Simulation summary

| Formula | Symmetry | Case | Method | Remark | Result |
|---|---|---|---|---|---|
| Ag₂Co₂Cu (11-20) | R3m | 5.3-Å-thick slab | DFT-r2SCAN | - | mean NN distance 2.458 angstrom; slab thickness d between the centres of the outermost atoms 4.321 angstrom; shortest interatomic distance 2.263 angstrom |
| Al₂BaS₄ | - | slab model of the (100) surface, slab thickness of about 8 Å, indexed in the ordered cell, S atoms nearest the surface replaced with Se | TASK | - | electron affinity 1.45 eV |
| Fr4AuCl3 | Cmmm | - | DFT-r2SCAN | - | calculated largest energy gap near the Fermi level 3.430 eV; calculated E_gap (HOMO-LUMO) 3.430 eV |
| CsI₃V (10-10) | P6₃/mmc | 13.8-Å-thick slab | DFT-HSE06 | not the ground state | electron affinity 1.67 eV |